{"compound": "substitutional B on a threefold-coordinated Si site with three Si neighbors near the Si2N2O/Si(001) interface", "system": "in the silicon, 1.0 Å away from interface 2", "method": "HISS", "remark": "one site in one model; not checked against measurements", "passivation reaction energy (negative if exothermic) exchanging atoms with α-rhombohedral B and Si (Fermi level at mid-gap of Si) [eV]": 1.04}